Calculated properties

cubic Al2 Pt1 Ti1 (Fm-3m, No. 225) by PET-OMat-S (machine-learned potential) → isotropic shear modulus μ (Hill approximation) 40.63 GPa, isotropic Young's modulus in the Voigt–Reuss–Hill (VRH) scheme 110.9 GPa, elastic stiffness constant C11 177.0 GPa, elastic stiffness constant C12 117.0 GPa, elastic stiffness constant C44 49.74 GPa, isotropic Poisson ratio (VRH) 0.365
ScZrGa4 (F-43m) by MACE-MPA-0 (machine-learned potential) → isotropic shear modulus μ (Hill approximation) 68.64 GPa, isotropic Young's modulus in the Voigt–Reuss–Hill (VRH) scheme 175.2 GPa, elastic stiffness constant C11 227.4 GPa, elastic stiffness constant C12 82.29 GPa, elastic stiffness constant C44 66.15 GPa, isotropic Poisson ratio (VRH) 0.277
orthorhombic Fe1 Ga2 (Pmmm, No. 47) by PET-OMat-S (machine-learned potential) → isotropic shear modulus μ (Hill approximation) 60.56 GPa, isotropic Young's modulus in the Voigt–Reuss–Hill (VRH) scheme 154.1 GPa, frequency of the highest optical mode at Γ in the computed cell 312.0 cm-1, isotropic Poisson ratio (VRH) 0.272, speed of sound (longitudinal, polycrystalline) 5.283 km s⁻¹, transverse sound velocity v_t of the polycrystalline aggregate 2.955 km s⁻¹
trigonal Mn2 Ni1 Pt9 (P-3m1, No. 164) by MACE-MPA-0 (machine-learned potential) → isotropic shear modulus μ (Hill approximation) 83.74 GPa, isotropic Young's modulus in the Voigt–Reuss–Hill (VRH) scheme 224.6 GPa, frequency of the highest optical mode at Γ in the computed cell 193.5 cm-1, E_mix (ref. MnPt3 and NiPt3, both Pm-3m) 8.676 meV/atom, isotropic Poisson ratio (VRH) 0.341, speed of sound (longitudinal, polycrystalline) 4.422 km s⁻¹
tetragonal H1 O3 Sc1 Sr2 (I4mm, No. 107) by MACE-MPA-0 (machine-learned potential) → isotropic shear modulus μ (Hill approximation) 53.38 GPa, isotropic Young's modulus in the Voigt–Reuss–Hill (VRH) scheme 135.9 GPa, elastic stiffness constant C11 187.0 GPa, elastic stiffness constant C12 62.59 GPa, elastic stiffness constant C13 56.08 GPa, elastic stiffness constant C33 174.3 GPa
rhombohedral Br1 Cs1 F2 (R-3m, No. 166) by PET-MAD-S 1.6 (machine-learned potential) → isotropic shear modulus μ (Hill approximation) 9.36 GPa, isotropic Young's modulus in the Voigt–Reuss–Hill (VRH) scheme 24.06 GPa, elastic stiffness constant C11 24.43 GPa, elastic stiffness constant C12 11.20 GPa, elastic stiffness constant C13 12.28 GPa, elastic stiffness constant C33 59.84 GPa
cubic Au1 Ni4 Zr1 (F-43m, No. 216) by PET-OMat-S (machine-learned potential) → isotropic shear modulus μ (Hill approximation) 87.71 GPa, isotropic Young's modulus in the Voigt–Reuss–Hill (VRH) scheme 226.9 GPa, elastic stiffness constant C11 282.0 GPa, elastic stiffness constant C12 133.4 GPa, elastic stiffness constant C44 97.96 GPa, isotropic Poisson ratio (VRH) 0.293
rhombohedral Al1 Ca2 Mg3 (R-3m, No. 166) by PET-OMAD-S (machine-learned potential) → isotropic shear modulus μ (Hill approximation) 19.80 GPa, isotropic Young's modulus in the Voigt–Reuss–Hill (VRH) scheme 49.28 GPa, elastic stiffness constant C11 58.03 GPa, elastic stiffness constant C12 17.22 GPa, elastic stiffness constant C13 19.31 GPa, elastic stiffness constant C33 61.87 GPa